Calculated properties

With binary-encounter-Bethe (BEB) theory on G0W0 levels//ωB97X-D3(BJ), we obtain for gaseous NbCl5(PMe3) (name: pentachloro(trimethylphosphine)niobium) (remark: not checked against measurements) a total electron-impact ionization cross section at 10 eV of 0.0298 Å², a total electron-impact ionization cross section at 12 eV of 1.10 Å², a total electron-impact ionization cross section at 15 eV of 5.60 Å², a total electron-impact ionization cross section at 20 eV of 14.4 Å², a total electron-impact ionization cross section at 30 eV of 25.9 Å² and a total electron-impact ionization cross section at 50 eV of 34.4 Å². With binary-encounter-Bethe (BEB) theory on G0W0 levels//ωB97X-D3(BJ), we obtain for gaseous PH2(NHtBu) (name: (tert-butylamino)phosphine) (remark: not checked against measurements) a total electron-impact ionization cross section at 10 eV of 0.189 Å², a total electron-impact ionization cross section at 12 eV of 0.871 Å², a total electron-impact ionization cross section at 15 eV of 2.74 Å², a total electron-impact ionization cross section at 20 eV of 7.00 Å², a total electron-impact ionization cross section at 30 eV of 13.1 Å² and a total electron-impact ionization cross section at 50 eV of 17.8 Å². With binary-encounter-Bethe (BEB) theory on G0W0 levels//ωB97X-D3(BJ), we obtain for gaseous SiH3(iPr-amd) (name: (N,N'-diisopropylacetamidinato)silane) (remark: not checked against measurements) a total electron-impact ionization cross section at 10 eV of 0.389 Å², a total electron-impact ionization cross section at 12 eV of 1.15 Å², a total electron-impact ionization cross section at 15 eV of 4.29 Å², a total electron-impact ionization cross section at 20 eV of 11.5 Å², a total electron-impact ionization cross section at 30 eV of 21.9 Å² and a total electron-impact ionization cross section at 50 eV of 30.1 Å². Calculations on gaseous SeCl (name: selenium monochloride) with binary-encounter-Bethe (BEB) theory on G0W0 levels//ωB97X-D3(BJ) (remark: not checked against measurements) yield a total electron-impact ionization cross section at 10 eV of 0.112 Å², a total electron-impact ionization cross section at 12 eV of 0.631 Å², a total electron-impact ionization cross section at 15 eV of 1.75 Å², a total electron-impact ionization cross section at 20 eV of 3.71 Å², a total electron-impact ionization cross section at 30 eV of 6.11 Å² and a total electron-impact ionization cross section at 50 eV of 7.71 Å². Calculations on gaseous Pt(O2CH)2 (name: bis(formato)platinum) with binary-encounter-Bethe (BEB) theory on G0W0 levels//ωB97X-D3(BJ) (remark: not checked against measurements) yield a total electron-impact ionization cross section at 10 eV of 0.0697 Å², a total electron-impact ionization cross section at 12 eV of 0.721 Å², a total electron-impact ionization cross section at 15 eV of 2.34 Å², a total electron-impact ionization cross section at 20 eV of 5.46 Å², a total electron-impact ionization cross section at 30 eV of 10.4 Å² and a total electron-impact ionization cross section at 50 eV of 15.0 Å². Calculations on gaseous SbH2(NMe2) (name: (dimethylamido)dihydridoantimony) with binary-encounter-Bethe (BEB) theory on G0W0 levels//ωB97X-D3(BJ) (remark: not checked against measurements) yield a total electron-impact ionization cross section at 10 eV of 0.324 Å², a total electron-impact ionization cross section at 12 eV of 1.11 Å², a total electron-impact ionization cross section at 15 eV of 2.86 Å², a total electron-impact ionization cross section at 20 eV of 6.16 Å², a total electron-impact ionization cross section at 30 eV of 10.6 Å² and a total electron-impact ionization cross section at 50 eV of 13.8 Å². With binary-encounter-Bethe (BEB) theory on G0W0 levels//ωB97X-D3(BJ), we obtain for gaseous AlCpMe2 (name: (cyclopentadienyl)dimethylaluminium) (remark: not checked against measurements) a total electron-impact ionization cross section at 10 eV of 0.429 Å², a total electron-impact ionization cross section at 12 eV of 1.50 Å², a total electron-impact ionization cross section at 15 eV of 3.98 Å², a total electron-impact ionization cross section at 20 eV of 8.97 Å², a total electron-impact ionization cross section at 30 eV of 15.9 Å² and a total electron-impact ionization cross section at 50 eV of 21.1 Å². With binary-encounter-Bethe (BEB) theory on G0W0 levels//ωB97X-D3(BJ), we obtain for gaseous BiF2 (name: bismuth difluoride) (remark: not checked against measurements) a total electron-impact ionization cross section at 10 eV of 0.151 Å², a total electron-impact ionization cross section at 12 eV of 0.380 Å², a total electron-impact ionization cross section at 15 eV of 0.857 Å², a total electron-impact ionization cross section at 20 eV of 2.19 Å², a total electron-impact ionization cross section at 30 eV of 4.19 Å² and a total electron-impact ionization cross section at 50 eV of 5.96 Å². Calculations on gaseous InMe2(NCO) (name: (isocyanato)dimethylindium) with binary-encounter-Bethe (BEB) theory on G0W0 levels//ωB97X-D3(BJ) (remark: not checked against measurements) yield a total electron-impact ionization cross section at 10 eV of 0.0139 Å², a total electron-impact ionization cross section at 12 eV of 0.532 Å², a total electron-impact ionization cross section at 15 eV of 1.78 Å², a total electron-impact ionization cross section at 20 eV of 5.06 Å², a total electron-impact ionization cross section at 30 eV of 9.82 Å² and a total electron-impact ionization cross section at 50 eV of 14.1 Å². With binary-encounter-Bethe (BEB) theory on G0W0 levels//ωB97X-D3(BJ), we obtain for gaseous BMe2(NiPr2) (name: (diisopropylamino)dimethylborane) (remark: not checked against measurements) a total electron-impact ionization cross section at 10 eV of 0.146 Å², a total electron-impact ionization cross section at 12 eV of 0.676 Å², a total electron-impact ionization cross section at 15 eV of 3.33 Å², a total electron-impact ionization cross section at 20 eV of 9.92 Å², a total electron-impact ionization cross section at 30 eV of 19.5 Å² and a total electron-impact ionization cross section at 50 eV of 27.1 Å². Calculations on gaseous WOF (name: fluorooxotungsten) with binary-encounter-Bethe (BEB) theory on G0W0 levels//ωB97X-D3(BJ) (remark: not checked against measurements) yield a total electron-impact ionization cross section at 10 eV of 0.0646 Å², a total electron-impact ionization cross section at 12 eV of 0.460 Å², a total electron-impact ionization cross section at 15 eV of 1.28 Å², a total electron-impact ionization cross section at 20 eV of 2.95 Å², a total electron-impact ionization cross section at 30 eV of 5.20 Å² and a total electron-impact ionization cross section at 50 eV of 7.12 Å². Calculations on gaseous PbS2 (name: lead disulfide) with binary-encounter-Bethe (BEB) theory on G0W0 levels//ωB97X-D3(BJ) (remark: not checked against measurements; too low, as an outer core shell is left out) yield a total electron-impact ionization cross section at 10 eV of 0.195 Å², a total electron-impact ionization cross section at 12 eV of 1.53 Å², a total electron-impact ionization cross section at 15 eV of 3.93 Å², a total electron-impact ionization cross section at 20 eV of 7.03 Å², a total electron-impact ionization cross section at 30 eV of 10.6 Å² and a total electron-impact ionization cross section at 50 eV of 12.4 Å².